* ferric orthophosphate (FePO4) (space group #20), Mn on the Fe site, on 1 of 4 sublattice sites: DFT (r2SCAN) (remark: not the ground state) calculated largest gap near E_F 1.852 eV, calculated electronic gap between occupied and empty levels 1.852 eV
* platinum sesquisulfide (Pt2S3) (space group #166), neutral Pt-site vacancy (3-fold site), calculated in a cell of 40 atoms: hybrid DFT (HSE06) D(E) averaged from about 0.4 eV below to about 0.4 eV above E_F 0.182 states/eV per atom
* TaGaOCl4 (space group #5), 2D sheet, 2 layers thick: DFT-PBEsol conduction band minimum below the vacuum level 5.14 eV
* ordered Ga0.8Al0.2P0.2Sb0.8 (space group #160): DFT-PBEsol minimum optical phonon frequency ω_min at the Γ point (imaginary modes negative) 33.99 1/cm
* Co3Pt2Ni3 (space group #115), Fe on the Co site (next to 2 Co, 6 Ni and 4 Pt), on 1 of 12 sublattice sites: DFT-PBEsol unit cell dimension a 3.620 Å, cell parameter along the c axis 7.166 Å, ⟨d_NN⟩ (dopant site, 12-fold coordination) 2.558 Å, ΔV/V (per-atom volumes) 0.208 %
* monoclinic lanthanum orthoniobate, Se on the O site (site 2 of 2), on 1 of 16 sublattice sites: DFT-PBEsol substitution energy E_sub 4.47 eV
* NbWS3Se, 2D sheet: DFT (r2SCAN) D(E) averaged from about 0.4 eV below to about 0.4 eV above E_F 0.397 states/eV per atom
* YScAgZn (space group F-43m), (110) surface, 4.9 Å film: DFT (r2SCAN) work function φ 3.38 eV